With DFT-PBEsol, we obtain for a neutral F interstitial in MnO2 (Fd-3m) (24-atom cell, O-rich) (remark: not the ground state) a defect formation enthalpy ΔH_f of 1.54 eV.

Calculations on a neutral silver vacancy defect (site 4 of 4) in Ag₄CuIn (No. 156) (pure-element reservoirs, 24-atom supercell) with MS0 (remark: doubtful: it includes the strain energy of another functional's geometry) yield a defect formation enthalpy ΔH_f of 0.98 eV.

With DFT-PBEsol, we obtain for a neutral H interstitial in Ba4Ga (I4/m) (25-atom cell, Ga-rich) a defect formation enthalpy ΔH_f of -0.61 eV.

With r²SCAN-L, we obtain for a neutral potassium vacancy defect in KBaCoH₆ (No. 216) (pure-element reservoirs, 36-atom supercell) (remark: doubtful: it includes the strain energy of another functional's geometry) a defect formation enthalpy ΔH_f of 3.24 eV.

With rev-vdW-DF2, we obtain for a neutral magnesium vacancy defect (12-fold site) in BaMg₆Ga₄ (No. 187) (pure-element reservoirs, 33-atom supercell) (remark: doubtful: it includes the strain energy of another functional's geometry) a defect formation enthalpy ΔH_f of 0.58 eV.

With r²SCAN+D3(BJ), we obtain for a neutral hydrogen interstitial in Y₂ScN₃ (No. 36) (pure-element reservoirs, 36-atom supercell) a defect formation enthalpy ΔH_f of 1.02 eV.

Calculations on neutral interstitial nitrogen in Sc₂TiZnN (No. 123) (pure-element reservoirs, 30-atom supercell) with vdW-DF3-opt2 (remark: doubtful: it includes the strain energy of another functional's geometry) yield a defect formation enthalpy ΔH_f of -2.89 eV.

With PET-OMat-S (machine-learned potential), we obtain for a neutral palladium vacancy defect (7-fold site) in Pd₃Te₄ (No. 12) (in the palladium-rich limit, using a cell of 28 atoms) a defect formation enthalpy ΔH_f of 1.09 eV.

Calculations on a neutral cobalt vacancy defect (next to 4 Co and 8 Pt) in Co₃Pt₅ (No. 65) (in the cobalt-rich limit, using a cell of 32 atoms) with DFT (r2SCAN) yield a defect formation enthalpy ΔH_f of 1.48 eV.

With SevenNet-l3i5 (machine-learned potential), we obtain for a neutral oxygen vacancy defect (site 3 of 4) in monazite-type CaSO₄ (No. 14) (pure-element reservoirs, 24-atom supercell) a defect formation enthalpy ΔH_f of 2.63 eV.

Calculations on a neutral copper vacancy defect in YCu₃O₄ (No. 223) (pure-element reservoirs, 32-atom supercell) with MACE-MPA-0 (machine-learned potential) yield a defect formation enthalpy ΔH_f of 0.21 eV.

With r²SCAN+rVV10, we obtain for a neutral O vacancy (site 6 of 6) in CdSnO2 (Pm) (24-atom cell, from the pure elements) a defect formation enthalpy ΔH_f of 3.21 eV.

Calculations on a neutral bismuth vacancy defect in Bi₂AsSe (No. 166) (pure-element reservoirs, 28-atom supercell) with BLYP (remark: doubtful: it includes the strain energy of another functional's geometry) yield a defect formation enthalpy ΔH_f of -1.01 eV.

With DFT (r2SCAN), we obtain for a neutral gallium vacancy defect (next to 1 Ga and 3 P) in Ga₃P₂As (No. 12) (pure-element reservoirs, 36-atom supercell) a defect formation enthalpy ΔH_f of 3.22 eV.

Calculations on a neutral zinc vacancy defect in ordered Cd₀.₇₅Zn₀.₂₅Se₀.₅Te₀.₅ (No. 38) (pure-element reservoirs, 32-atom supercell) with r²SCAN+D3(BJ) (remark: doubtful: it includes the strain energy of another functional's geometry) yield a defect formation enthalpy ΔH_f of 2.85 eV.

With PET-OMat-S+D3(BJ) (machine-learned potential), we obtain for a neutral Ca-on-Sr antisite in SrCaZn2As3 (P-1) (28-atom cell, from the pure elements) a defect formation enthalpy ΔH_f of 0.14 eV.